With MACE-MPA-0 (machine-learned potential), we obtain for Nb4Al3C6 in #194 a lowest optical phonon at the zone centre (negative if imaginary) of 40.95 cm⁻¹.

With PBEsol, we obtain for Na2W3O9 in #164 a calculated band gap of 0.00 eV.

Calculations on GeSi5N8 in Pm (-2.4% biaxial strain in the (010) plane, other dimensions held) with SevenNet-0+D3(BJ) (machine-learned potential) yield an energy relative to the unstrained cell of 22.85 meV/atom and a mean in-plane stress, positive in tension of -14.83 GPa.

With r2SCAN, we obtain for MgCu2-type LuAl2 an energy of formation of -0.55 eV/atom.

Calculations on ordered Mg2Sn0.5Si0.5O4 in #216 ((001) biaxial strain, ε = -1.5%) with PBE+D3(BJ) (remark: doubtful) yield a hole mass (harmonic mean over directions) of 2.794 m_e.

Calculations on ordered Si2.75Ge0.25N4 in #1 with SevenNet-l3i5+D3(BJ) (machine-learned potential) yield a lowest optical phonon at the zone centre (negative if imaginary) of 157.0 cm⁻¹.

Calculations on Cd5SeTe4 in C2/m with PET-OMAD-S (machine-learned potential) yield a volume of 26.1 Å³/atom.

In the lab, unstrained AlF3 (R-3c) shows a band gap of 11.0 eV (approximate value). Calculations on alpha-aluminium fluoride ((0001) biaxial strain, ε = +1%) with HSE06@PBE yield a calculated smallest direct gap of 10.09 eV.